Simulation summary

DFT-PBE run on NbC in P63/mmc, on the lattice of NbN finished: electronic density of states near the Fermi level (within about 0.2 eV) = 0.545 states/eV per atom
DFT-PBEsol run on disilicon dinitride oxide (Si2N2O) in Cmc21, orthorhombic finished: m_e* = 0.46 m₀